Calculated properties

CaMo2O5 (space group Pmmn) by DFT-r2SCAN → formation energy -2.2 eV/atom
TaV$_{3}$Pd$_{4}$ (space group Pmm2) by PET-OMat-S (machine-learned potential) → formation energy -0.2 eV/atom
NaScS$_{2}$ (space group P6$_{3}$/mmc) by LAK (remark: doubtful: it includes the strain energy of another functional's geometry) → formation energy -2.0 eV/atom
InAlS$_{2}$ (space group Ima2) by PET-OMAD-S (machine-learned potential) (remark: doubtful: it includes the strain energy of another functional's geometry) → formation energy -0.8 eV/atom
Ga$_{2}$B$_{3}$N$_{5}$ (space group Cm) by DFT-r2SCAN → formation energy -0.8 eV/atom
VNb$_{2}$Si$_{2}$C$_{5}$ (space group P3m1) by DFT-r2SCAN → formation energy 0.0 eV/atom
TiSn$_{2}$Pt$_{2}$S$_{10}$ (space group P3m1) by rev-vdW-DF2 → formation energy -0.7 eV/atom
CuGaTe2 (space group Pm) by r²SCAN+D3(BJ) → formation energy -0.2 eV/atom; vs experiment: CuGaTe2 (I-42d): formation enthalpy = -168.2 kJ/mol
Sc$_{4}$RhCo$_{2}$Zn (space group R$\bar{3}$m) by PET-OMat-S (machine-learned potential) → formation energy -0.5 eV/atom
BaCaAu$_{2}$As$_{2}$ (space group P$\bar{3}$m1) by DFT-HSE06 (remark: doubtful: it includes the strain energy of another functional's geometry) → formation energy -1.0 eV/atom
IrNi$_{2}$Si$_{6}$ (space group I4/mmm) by DFT-PBEsol → formation energy -0.5 eV/atom
HfTiNb$_{2}$Si$_{8}$ (space group P2) by DFT (LDA) (remark: doubtful: it includes the strain energy of another functional's geometry) → formation energy -0.6 eV/atom
TiNi3 (space group P63/mmc) by DFT-r2SCAN → formation energy -0.5 eV/atom; vs experiment: TiNi3 (hexagonal, P63/mmc): formation enthalpy = -33.5 kcal/mol (298 K)
Nb4GaC3 (space group P63/mmc) by vdW-DF2 (remark: doubtful: it includes the strain energy of another functional's geometry) → formation energy -0.5 eV/atom
La4MnPdN4 (space group Cmmm) by SevenNet-0 (machine-learned potential) → formation energy -1.0 eV/atom
Hf$_{4}$Mo (space group C2/m) by vdW-DF-cx (remark: doubtful: it includes the strain energy of another functional's geometry) → formation energy 0.0 eV/atom
NiAg4Al5 (space group P3m1) by DFT (LDA) (remark: doubtful: it includes the strain energy of another functional's geometry) → formation energy -0.1 eV/atom
TiWPtCu (space group Pm) by DFT-HSE06 (remark: doubtful: it includes the strain energy of another functional's geometry) → formation energy -0.2 eV/atom
La2Si2O7 (space group C2/m) by DFT-r2SCAN → formation energy -3.5 eV/atom
HfIrAu (space group Cmcm) by r²SCAN+rVV10 → formation energy -0.7 eV/atom
Pb$_{3}$Zn$_{2}$Se$_{2}$Te$_{3}$ (space group R3m) by DFT-r2SCAN → formation energy -0.5 eV/atom
Ge$_{2}$Si (space group I4/mmm), relaxed from I4/mmm by RPA@r²SCAN → formation energy 0.6 eV/atom
Pt$_{2}$FeCo (space group Imm2) by DFT-PBEsol → formation energy 0.0 eV/atom
LiYbAg$_{2}$P$_{2}$ (space group P$\bar{3}$m1) by DFT-PBEsol → formation energy -0.6 eV/atom